{"compound": "Zn2Sn2P3Sb", "space_group": "P1", "method": "DFT (PBEsol)", "remark": "doubtful: the gap is so narrow that the bands may be inverted", "electron effective mass [electron masses]": 0.04}
{"compound": "CuBaSbTe3", "space_group": "No. 11", "method": "HSE06 hybrid DFT", "electron effective mass [electron masses]": 0.21}
{"compound": "ScOI", "space_group": "No. 12", "system": "sheet, 1L", "method": "rVV10", "electron effective mass [electron masses]": 1.20}
{"compound": "ordered SnS1.5Se0.5", "space_group": "No. 8", "system": "sheet, 1L", "method": "r²SCAN+D3(BJ)", "remark": "doubtful", "electron effective mass [electron masses]": 0.36}